First-principles data

| crystal | symmetry | case | method | calculated smallest direct gap [eV] |
|---|---|---|---|---|
| rhombohedral Mg1 Te4 Y2 | #166 | in the MgBi2Te4 lattice | HSE06+D3 | 2.630 |